- (10-10)-oriented zirconium mononitride surface (P63/mmc, no. 194), slab: large: RPBE adsorption energy of H by RPBE -0.83 eV
- RhPtSb2 (Pmma, no. 51), slab: large: RPBE adsorption energy of H by RPBE -0.21 eV, adsorption energy of S by RPBE -0.12 eV, adsorption energy of H less that of S by RPBE -0.09 eV
- Pd2Cd3 (P2/m, no. 10): RPBE (remark: relaxed again to a volume 10% larger than its try's) adsorption energy of H by RPBE -0.08 eV
- (1 0 0)-oriented Ca3AuN surface (Pm-3m, no. 221): RPBE adsorption energy of H by RPBE -0.82 eV, adsorption energy of N by RPBE -0.52 eV, adsorption energy of H less that of N by RPBE -0.30 eV
- (0 1 0)-oriented ScMg2Ni surface (Cmcm, no. 63): RPBE adsorption energy of H by RPBE -0.63 eV, adsorption energy of CO by RPBE -1.41 eV, adsorption energy of H less that of CO by RPBE 0.79 eV
- (0 0 1)-oriented ScTiN surface (P4/nmm, no. 129), slab: large: RPBE adsorption energy of H by RPBE -0.69 eV, adsorption energy of S by RPBE -3.98 eV, adsorption energy of H less that of S by RPBE 3.30 eV
- (0 0 1)-oriented dimolybdenum nitride surface (Cmcm, no. 63), slab: large: RPBE adsorption energy of H by RPBE -0.53 eV, adsorption energy of N by RPBE -1.07 eV, adsorption energy of H less that of N by RPBE 0.54 eV
- (1 3 1)-oriented LaNiGe2 surface (Cmcm, no. 63), slab: large: RPBE adsorption energy of H by RPBE -0.09 eV, adsorption energy of CO by RPBE -1.43 eV, adsorption energy of H less that of CO by RPBE 1.34 eV